Computed values

At the rev-vdW-DF2 level, the reaction cyclo[C(CH2CH3)(SiI3)CHCHCHCH]* → cyclo[C(CH2CH3)(SiI2)CHCHCHCH]* + I* on Co/Si-terminated CoSi2(110) (remark: further bonds break past the saddle) shows a Si-I separation at the saddle point for the dissociating bond of 2.81 Å, a ν_imag of the transition state (magnitude, slab frozen) of 57 cm^-1, a net charge on the adsorbate at the saddle point (Bader partitioning) of -0.12 e and a ZPE(TS) − ZPE(reactant state) of -0.03 eV.